| Compound | Case | Theory | Remark | Result |
|---|---|---|---|---|
| amorphous indium gallium zinc oxide with an atomic ratio of In:Ga:Zn = 1:1:4 | mean spectrum of 8 random O atoms, defect-free, melt-quenched sample 6, broadened by 1 eV, energy scale aligned to the experimental peak of ZnO | LAK with a full core hole on r²SCAN geometries | such values missed their lab check; a learned potential made the glass | photon energy at which the O K-edge absorption cross section first reaches 0.25 Mb 532.13 eV; centroid energy of the O K-edge absorption spectrum between 528 and 548 eV 538.62 eV; oxygen K-shell absorption peak energy E_p (only peak) 534.6 eV |
| amorphous indium gallium zinc oxide with an atomic ratio of In:Ga:Zn = 1:3:6 | O atom (neighbours Zn at 1.92 Å (which has 4 O), Zn at 1.92 Å (4 O), Zn at 1.96 Å (4 O), In at 2.15 Å (6 O); 2.64 Å from the defect) at an O vacancy (charge +2; the missing O was bonded to 1 Ga and 2 Zn; nearest metals Zn at 2.3 Å, Zn at 2.4 Å, Ga at 2.5 Å, Zn at 2.9 Å and Ga at 3.0 Å), spectral broadening 1 eV, measured ZnO peak used as the energy calibration standard | r²SCAN with half a core hole | such values missed their lab check; a learned potential made the glass | photon energy at which the O K-edge absorption cross section first reaches 0.25 Mb 531.99 eV; centroid energy of the O K-edge absorption spectrum between 528 and 548 eV 539.03 eV; energy of the 1st of 3 peaks in the oxygen K-edge X-ray absorption spectrum 533.3 eV; energy position of oxygen K-edge XANES peak 2 of 3 537.3 eV; energy of the 3rd of 3 peaks in the O K-edge XAS spectrum 539.1 eV |
| amorphous In-Zn oxide (In:Zn = 1:2) | O atom (of a hydroxyl; neighbours Zn at 1.88 Å (which has 4 O), In at 2.13 Å (5 O); H at 1.016 Å; 1.02 Å from the defect) at interstitial H (charge +1; as a hydroxyl; nearest metals Zn at 2.3 Å, In at 2.7 Å, Zn at 2.8 Å, In at 2.9 Å and Zn at 3.0 Å), 1 eV broadening, energy scale calibrated to ZnO's measured peak | r²SCAN with half a core hole | such values missed their lab check; a learned potential made the glass; includes a lasting rearrangement of the glass | photon energy at which the O K-edge absorption cross section first reaches 0.25 Mb 532.62 eV; centroid energy of the O K-edge absorption spectrum between 528 and 548 eV 540.20 eV; energy of the 1st of 3 peaks in the oxygen K-edge X-ray absorption spectrum 534.8 eV; energy position of oxygen K-edge XANES peak 2 of 3 541.0 eV; energy of the 3rd of 3 peaks in the O K-edge XAS spectrum 545.3 eV |
| amorphous In-Ga-O with In:Ga = 2:1 | O atom (neighbours Ga at 1.82 Å (which has 4 O), In at 2.15 Å (6 O), In at 2.16 Å (6 O), In at 2.56 Å (6 O)), defect-free, melt-quenched sample 5, broadened by 1 eV, energy scale aligned to the experimental peak of ZnO | r²SCAN with half a core hole | such values missed their lab check; a learned potential made the glass | photon energy at which the O K-edge absorption cross section first reaches 0.25 Mb 531.96 eV; centroid energy of the O K-edge absorption spectrum between 528 and 548 eV 539.08 eV; energy of the 1st of 3 peaks in the oxygen K-edge X-ray absorption spectrum 533.7 eV; energy position of oxygen K-edge XANES peak 2 of 3 536.0 eV; energy of the 3rd of 3 peaks in the O K-edge XAS spectrum 539.7 eV |
| amorphous InGaZnO4 quenched at 3 K/ps | O atom (neighbours Ga at 1.81 Å (which has 4 O), Zn at 1.94 Å (5 O), Zn at 1.99 Å (3 O); 2.85 Å from the defect) at an O vacancy (charge 0; the missing O was bonded to 1 In, 1 Ga and 1 Zn; nearest metals In at 1.7 Å, Zn at 2.0 Å, Ga at 2.1 Å, Zn at 2.8 Å and Ga at 3.1 Å), spectral broadening 1 eV, measured ZnO peak used as the energy calibration standard | r²SCAN with a full core hole | such values missed their lab check; a learned potential made the glass; it may ionize in a larger cell | photon energy at which the O K-edge absorption cross section first reaches 0.25 Mb 531.66 eV; centroid energy of the O K-edge absorption spectrum between 528 and 548 eV 538.63 eV; energy of the 1st of 3 peaks in the oxygen K-edge X-ray absorption spectrum 535.3 eV; energy position of oxygen K-edge XANES peak 2 of 3 540.5 eV; energy of the 3rd of 3 peaks in the O K-edge XAS spectrum 542.6 eV |
| amorphous indium gallium zinc oxide with an atomic ratio of In:Ga:Zn = 3:2:1 | O atom (neighbours Ga at 1.83 Å (which has 3 O), Ga at 1.88 Å (4 O), Zn at 2.01 Å (4 O); 1.74 Å from the defect) at an O vacancy (charge 0; the missing O was bonded to 1 In, 1 Ga and 1 Zn; nearest metals Zn at 2.1 Å, In at 2.3 Å, Ga at 2.5 Å, Ga at 2.6 Å and Zn at 3.2 Å), spectral broadening 1 eV, measured ZnO peak used as the energy calibration standard | r²SCAN with half a core hole | such values missed their lab check; a learned potential made the glass | photon energy at which the O K-edge absorption cross section first reaches 0.25 Mb 531.70 eV; centroid energy of the O K-edge absorption spectrum between 528 and 548 eV 539.48 eV; energy of the 1st of 4 peaks in the oxygen K-edge X-ray absorption spectrum 537.2 eV; energy position of oxygen K-edge XANES peak 2 of 4 540.2 eV; energy of the 3rd of 4 peaks in the O K-edge XAS spectrum 543.6 eV; O K-edge XANES peak energy (peak 4 of 4) 545.2 eV |
| amorphous In-Ga-O with In:Ga = 1:2 | O atom (neighbours Ga at 1.88 Å (which has 5 O), Ga at 2.08 Å (5 O), In at 2.17 Å (5 O), In at 2.34 Å (5 O); 1.56 Å from the defect) at an O vacancy (charge +2; the missing O was bonded to 2 In and 1 Ga; nearest metals Ga at 2.0 Å, In at 2.1 Å, In at 2.5 Å, In at 3.0 Å and In at 3.2 Å), spectral broadening 1 eV, measured ZnO peak used as the energy calibration standard | r²SCAN with half a core hole | such values missed their lab check; a learned potential made the glass | photon energy at which the O K-edge absorption cross section first reaches 0.25 Mb 532.08 eV; centroid energy of the O K-edge absorption spectrum between 528 and 548 eV 538.72 eV; energy of the 1st of 2 peaks in the oxygen K-edge X-ray absorption spectrum 535.4 eV; energy position of oxygen K-edge XANES peak 2 of 2 538.7 eV |
| amorphous In-Ga-O with In:Ga = 3:1 | O atom (neighbours Ga at 1.88 Å (which has 4 O), Ga at 2.15 Å (6 O), In at 2.18 Å (6 O), In at 2.38 Å (6 O)), defect-free, melt-quenched sample 5, broadened by 1 eV, energy scale aligned to the experimental peak of ZnO | r²SCAN with half a core hole | such values missed their lab check; a learned potential made the glass | photon energy at which the O K-edge absorption cross section first reaches 0.25 Mb 531.99 eV; centroid energy of the O K-edge absorption spectrum between 528 and 548 eV 538.55 eV; energy of the 1st of 3 peaks in the oxygen K-edge X-ray absorption spectrum 534.9 eV; energy position of oxygen K-edge XANES peak 2 of 3 538.6 eV; energy of the 3rd of 3 peaks in the O K-edge XAS spectrum 540.8 eV |
| amorphous Ga-Zn-O with Ga:Zn = 5:1 | O atom (of a hydroxyl; neighbours Ga at 1.84 Å (which has 4 O), Zn at 2.08 Å (4 O); H at 0.981 Å; 0.98 Å from the defect) at interstitial H (charge +1; as a hydroxyl; nearest metals Ga at 2.4 Å, Zn at 2.5 Å, Ga at 3.0 Å, Ga at 3.1 Å and Ga at 3.2 Å), spectral broadening 1 eV, measured ZnO peak used as the energy calibration standard | LAK with a full core hole on r²SCAN geometries | such values missed their lab check; a learned potential made the glass | photon energy at which the O K-edge absorption cross section first reaches 0.25 Mb 533.97 eV; centroid energy of the O K-edge absorption spectrum between 528 and 548 eV 539.10 eV; energy of the 1st of 2 peaks in the oxygen K-edge X-ray absorption spectrum 537.6 eV; energy position of oxygen K-edge XANES peak 2 of 2 542.6 eV |
| amorphous Ga-Zn oxide (Ga:Zn = 2:1) | O atom (neighbours Ga at 1.84 Å (which has 4 O), Ga at 1.87 Å (5 O), Zn at 2.08 Å (4 O), Zn at 2.17 Å (5 O); 2.47 Å from the defect) at an O vacancy (charge +2; the missing O was bonded to 3 Ga; nearest metals Ga at 2.4 Å, Ga at 2.5 Å, Ga at 2.6 Å, Ga at 2.8 Å and Zn at 3.0 Å), 1 eV broadening, energy scale calibrated to ZnO's measured peak | r²SCAN with half a core hole | such values missed their lab check; a learned potential made the glass; includes a lasting rearrangement of the glass | photon energy at which the O K-edge absorption cross section first reaches 0.25 Mb 533.18 eV; centroid energy of the O K-edge absorption spectrum between 528 and 548 eV 539.36 eV; energy of the 1st of 2 peaks in the oxygen K-edge X-ray absorption spectrum 535.4 eV; energy position of oxygen K-edge XANES peak 2 of 2 537.4 eV |
| amorphous indium gallium zinc oxide with an atomic ratio of In:Ga:Zn = 2:1:1 | O atom (neighbours Ga at 1.89 Å (which has 4 O), Zn at 2.02 Å (4 O), In at 2.27 Å (6 O), In at 2.35 Å (6 O)), defect-free, melt-quenched sample 6, broadened by 1 eV, energy scale aligned to the experimental peak of ZnO | r²SCAN with a full core hole | such values missed their lab check; a learned potential made the glass | photon energy at which the O K-edge absorption cross section first reaches 0.25 Mb 531.95 eV; centroid energy of the O K-edge absorption spectrum between 528 and 548 eV 538.44 eV; energy of the 1st of 2 peaks in the oxygen K-edge X-ray absorption spectrum 534.4 eV; energy position of oxygen K-edge XANES peak 2 of 2 538.6 eV |
| amorphous indium gallium zinc oxide with an atomic ratio of In:Ga:Zn = 1:1:2 | O atom (neighbours Ga at 1.78 Å (which has 4 O), In at 2.05 Å (5 O), Zn at 2.10 Å (5 O)), defect-free, melt-quenched sample 5, broadened by 1 eV, energy scale aligned to the experimental peak of ZnO | r²SCAN with half a core hole | such values missed their lab check; a learned potential made the glass | photon energy at which the O K-edge absorption cross section first reaches 0.25 Mb 531.30 eV; centroid energy of the O K-edge absorption spectrum between 528 and 548 eV 538.94 eV; energy of the 1st of 6 peaks in the oxygen K-edge X-ray absorption spectrum 533.7 eV; energy position of oxygen K-edge XANES peak 2 of 6 535.3 eV; energy of the 3rd of 6 peaks in the O K-edge XAS spectrum 537.7 eV; O K-edge XANES peak energy (peak 4 of 6) 539.5 eV |
| amorphous Ga-Zn-O with Ga:Zn = 1:1 | O atom (neighbours Ga at 1.85 Å (which has 4 O), Zn at 1.92 Å (4 O), Zn at 2.02 Å (4 O)), defect-free, melt-quenched sample 5, broadened by 1 eV, energy scale aligned to the experimental peak of ZnO | r²SCAN with a full core hole | such values missed their lab check; a learned potential made the glass | photon energy at which the O K-edge absorption cross section first reaches 0.25 Mb 532.36 eV; centroid energy of the O K-edge absorption spectrum between 528 and 548 eV 538.65 eV; energy of the 1st of 4 peaks in the oxygen K-edge X-ray absorption spectrum 534.2 eV; energy position of oxygen K-edge XANES peak 2 of 4 537.9 eV; energy of the 3rd of 4 peaks in the O K-edge XAS spectrum 543.2 eV; O K-edge XANES peak energy (peak 4 of 4) 545.5 eV |
| amorphous Ga-Zn oxide (Ga:Zn = 1:5) | O atom (neighbours Zn at 1.91 Å (which has 4 O), Zn at 1.95 Å (4 O), Zn at 1.99 Å (4 O), Zn at 2.05 Å (4 O)), defect-free, quenched sample 7, 1 eV broadening, energy scale calibrated to ZnO's measured peak | r²SCAN with half a core hole | such values missed their lab check; a learned potential made the glass | photon energy at which the O K-edge absorption cross section first reaches 0.25 Mb 532.16 eV; centroid energy of the O K-edge absorption spectrum between 528 and 548 eV 538.86 eV; energy of the 1st of 2 peaks in the oxygen K-edge X-ray absorption spectrum 536.4 eV; energy position of oxygen K-edge XANES peak 2 of 2 545.4 eV |
| amorphous In-Ga-O with In:Ga = 1:5 | O atom (neighbours Ga at 1.85 Å (which has 5 O), Ga at 1.88 Å (5 O), Ga at 1.94 Å (4 O); 2.62 Å from the defect) at an O vacancy (charge 0; the missing O was bonded to 3 Ga; nearest metals Ga at 1.5 Å, Ga at 1.6 Å, Ga at 2.1 Å, Ga at 3.3 Å and Ga at 3.4 Å), spectral broadening 1 eV, measured ZnO peak used as the energy calibration standard | r²SCAN with a full core hole | such values missed their lab check; a learned potential made the glass | photon energy at which the O K-edge absorption cross section first reaches 0.25 Mb 532.26 eV; centroid energy of the O K-edge absorption spectrum between 528 and 548 eV 539.11 eV; energy of the 1st of 5 peaks in the oxygen K-edge X-ray absorption spectrum 534.0 eV; energy position of oxygen K-edge XANES peak 2 of 5 535.7 eV; energy of the 3rd of 5 peaks in the O K-edge XAS spectrum 538.3 eV; O K-edge XANES peak energy (peak 4 of 5) 541.3 eV |
| amorphous In-Zn-O with In:Zn = 2:1 | O atom (neighbours Zn at 1.97 Å (which has 4 O), In at 2.11 Å (4 O), In at 2.17 Å (6 O); 2.33 Å from the defect) at an O vacancy (charge +2; the missing O was bonded to 3 In and 1 Zn; nearest metals In at 2.1 Å, In at 2.2 Å, Zn at 2.3 Å, In at 2.7 Å and Zn at 3.2 Å), spectral broadening 1 eV, measured ZnO peak used as the energy calibration standard | LAK with a full core hole on r²SCAN geometries | such values missed their lab check; a learned potential made the glass; includes a lasting rearrangement of the glass | photon energy at which the O K-edge absorption cross section first reaches 0.25 Mb 530.91 eV; centroid energy of the O K-edge absorption spectrum between 528 and 548 eV 537.92 eV; energy of the 1st of 5 peaks in the oxygen K-edge X-ray absorption spectrum 532.7 eV; energy position of oxygen K-edge XANES peak 2 of 5 536.1 eV; energy of the 3rd of 5 peaks in the O K-edge XAS spectrum 537.6 eV; O K-edge XANES peak energy (peak 4 of 5) 540.1 eV |
| amorphous Ga-Zn-O with Ga:Zn = 1:2 | O atom (neighbours Ga at 1.86 Å (which has 4 O), Ga at 1.91 Å (5 O), Zn at 1.94 Å (4 O)), defect-free, melt-quenched sample 6, broadened by 1 eV, energy scale aligned to the experimental peak of ZnO | r²SCAN with half a core hole | such values missed their lab check; a learned potential made the glass | photon energy at which the O K-edge absorption cross section first reaches 0.25 Mb 532.68 eV; centroid energy of the O K-edge absorption spectrum between 528 and 548 eV 539.06 eV; energy of the 1st of 2 peaks in the oxygen K-edge X-ray absorption spectrum 535.0 eV; energy position of oxygen K-edge XANES peak 2 of 2 536.9 eV |
| amorphous In-Zn-O with In:Zn = 1:3 | O atom (neighbours Zn at 1.96 Å (which has 4 O), Zn at 2.01 Å (4 O), Zn at 2.03 Å (4 O), In at 2.14 Å (5 O)), defect-free, melt-quenched sample 7, broadened by 1 eV, energy scale aligned to the experimental peak of ZnO | LAK with a full core hole on r²SCAN geometries | such values missed their lab check; a learned potential made the glass | photon energy at which the O K-edge absorption cross section first reaches 0.25 Mb 531.97 eV; centroid energy of the O K-edge absorption spectrum between 528 and 548 eV 538.51 eV; energy of the 1st of 3 peaks in the oxygen K-edge X-ray absorption spectrum 534.5 eV; energy position of oxygen K-edge XANES peak 2 of 3 536.7 eV; energy of the 3rd of 3 peaks in the O K-edge XAS spectrum 545.8 eV |
| non-crystalline Ga2O3 | O atom (neighbours Ga at 1.84 Å (which has 4 O), Ga at 1.87 Å (5 O), Ga at 2.06 Å (5 O)), defect-free, melt-quenched sample 7, broadened by 1 eV, energy scale aligned to the experimental peak of ZnO | r²SCAN with half a core hole | such values missed their lab check; a learned potential made the glass | photon energy at which the O K-edge absorption cross section first reaches 0.25 Mb 532.53 eV; centroid energy of the O K-edge absorption spectrum between 528 and 548 eV 539.31 eV; oxygen K-shell absorption peak energy E_p (only peak) 539.4 eV |
| amorphous indium gallium zinc oxide with an atomic ratio of In:Ga:Zn = 1:4:1 | O atom (neighbours Ga at 1.80 Å (which has 4 O), Ga at 1.85 Å (4 O), Ga at 1.93 Å (5 O)), defect-free, melt-quenched sample 7, broadened by 1 eV, energy scale aligned to the experimental peak of ZnO | LAK with a full core hole on r²SCAN geometries | such values missed their lab check; a learned potential made the glass | photon energy at which the O K-edge absorption cross section first reaches 0.25 Mb 533.15 eV; centroid energy of the O K-edge absorption spectrum between 528 and 548 eV 538.84 eV; energy of the 1st of 2 peaks in the oxygen K-edge X-ray absorption spectrum 535.6 eV; energy position of oxygen K-edge XANES peak 2 of 2 543.9 eV |
| amorphous indium gallium zinc oxide with an atomic ratio of In:Ga:Zn = 1:2:1 | O atom (neighbours Zn at 1.94 Å (which has 4 O), Ga at 1.99 Å (4 O), In at 2.10 Å (4 O), Zn at 2.11 Å (5 O); 2.41 Å from the defect) at an O vacancy (charge +2; the missing O was bonded to 1 In, 1 Ga and 1 Zn; nearest metals Zn at 2.5 Å, In at 2.8 Å, Ga at 2.9 Å, Ga at 3.2 Å and Zn at 3.3 Å), spectral broadening 1 eV, measured ZnO peak used as the energy calibration standard | r²SCAN with a full core hole | such values missed their lab check; a learned potential made the glass | photon energy at which the O K-edge absorption cross section first reaches 0.25 Mb 532.18 eV; centroid energy of the O K-edge absorption spectrum between 528 and 548 eV 538.77 eV; energy of the 1st of 2 peaks in the oxygen K-edge X-ray absorption spectrum 534.9 eV; energy position of oxygen K-edge XANES peak 2 of 2 542.7 eV |
| amorphous indium gallium zinc oxide with an atomic ratio of In:Ga:Zn = 1:3:2 | O atom (neighbours Ga at 1.88 Å (which has 4 O), Ga at 2.00 Å (4 O), Zn at 2.12 Å (5 O), In at 2.29 Å (5 O)), defect-free, melt-quenched sample 6, broadened by 1 eV, energy scale aligned to the experimental peak of ZnO | r²SCAN with half a core hole | such values missed their lab check; a learned potential made the glass | photon energy at which the O K-edge absorption cross section first reaches 0.25 Mb 532.40 eV; centroid energy of the O K-edge absorption spectrum between 528 and 548 eV 538.70 eV; energy of the 1st of 2 peaks in the oxygen K-edge X-ray absorption spectrum 536.6 eV; energy position of oxygen K-edge XANES peak 2 of 2 539.3 eV |
| amorphous indium gallium zinc oxide with an atomic ratio of In:Ga:Zn = 10:1:1 | mean spectrum of 8 random O atoms, defect-free, melt-quenched sample 6, broadened by 1 eV, energy scale aligned to the experimental peak of ZnO | LAK with a full core hole on r²SCAN geometries | such values missed their lab check; a learned potential made the glass | photon energy at which the O K-edge absorption cross section first reaches 0.25 Mb 531.45 eV; centroid energy of the O K-edge absorption spectrum between 528 and 548 eV 538.27 eV; energy of the 1st of 2 peaks in the oxygen K-edge X-ray absorption spectrum 533.5 eV; energy position of oxygen K-edge XANES peak 2 of 2 537.7 eV |
| amorphous indium gallium zinc oxide with an atomic ratio of In:Ga:Zn = 2:3:1 | O atom (neighbours Ga at 1.83 Å (which has 4 O), Ga at 1.94 Å (5 O), Zn at 2.25 Å (5 O), In at 2.38 Å (6 O); 2.39 Å from the defect) at an O vacancy (charge +2; the missing O was bonded to 2 Ga and 1 Zn; nearest metals Zn at 1.6 Å, Ga at 2.4 Å, Ga at 2.7 Å, Zn at 3.5 Å and Ga at 3.5 Å), spectral broadening 1 eV, measured ZnO peak used as the energy calibration standard | r²SCAN with half a core hole | such values missed their lab check; a learned potential made the glass | photon energy at which the O K-edge absorption cross section first reaches 0.25 Mb 532.23 eV; centroid energy of the O K-edge absorption spectrum between 528 and 548 eV 538.93 eV; energy of the 1st of 3 peaks in the oxygen K-edge X-ray absorption spectrum 534.5 eV; energy position of oxygen K-edge XANES peak 2 of 3 538.7 eV; energy of the 3rd of 3 peaks in the O K-edge XAS spectrum 543.8 eV |